DFT results

r²SCAN gives O diffusing along the (101̄2)[12̄10] STGB of hcp Ru (remark: this method missed its lab check) a relative energy of substitutional O, referenced to the most stable O state there of 0.47 eV and an excess energy of O on an interstitial site over the most favorable O configuration there of 0.00 eV. r²SCAN predicts that O diffusion along the Σ3 (110) twist grain boundary in bcc Mo (remark: this method missed its lab check) has a relative energy of substitutional O, referenced to the most stable O state there of 1.27 eV and an excess energy of O on an interstitial site over the most favorable O configuration there of 0.00 eV. r²SCAN gives O diffusion along the coincidence interface of Mo(110) with Ti-terminated TiN(111) (14:13 supercell match, relative rotation 0.8°, with the strain (0.2% and -2.7%) applied to TiN) (remark: this method missed its lab check; an idealized interface) a relative energy of substitutional O, referenced to the most stable O state there of 2.29 eV and an excess energy of O on an interstitial site over the most favorable O configuration there of 0.00 eV. RPBE gives O diffusion along the Σ11 [11̄0] symmetric tilt boundary with a (113) boundary plane in fcc Cu (remark: the same calculation in r2SCAN missed its lab check) a relative energy of substitutional O, referenced to the most stable O state there of 0.40 eV and an excess energy of O on an interstitial site over the most favorable O configuration there of 0.00 eV. RPBE predicts that O diffusion along the coincidence interface of Cu(111) with bcc Ta(110) (heterointerface cell of 14:10 surface cells at 10.2°, Ta lattice strained to fit by 3.1% and -2.7%) (remark: the same calculation in r2SCAN missed its lab check; an idealized interface) has a relative energy of substitutional O, referenced to the most stable O state there of 0.84 eV and an excess energy of O on an interstitial site over the most favorable O configuration there of 0.00 eV.